Computed values

At the PBE level, SnPb4Se3Te2 in Cm, No. 8 shows a calculated widest gap near the Fermi level of 0.409 eV and a calculated gap between filled and empty levels of 0.409 eV.
According to PBEsol, the (100) Hf2CSi surface in Pmn2_1, No. 31 (slab thickness = 9.6 Å) has a density of states within about 0.2 eV of the Fermi level of 0.392 states/eV per atom.
According to PBEsol, a tantalum-on-niobium substitution (Ta(Nb)) (site 1 of 2) in VNb2N3 in P-6m2, No. 187 (8.33% Ta-doped) has a density of states within about 0.4 eV of the Fermi level of 0.201 states/eV per atom.
At the rev-vdW-DF2 level, ordered InTe0.5Se0.5 in P6_3mc, No. 186 shows a volume of 33 Å³ per atom.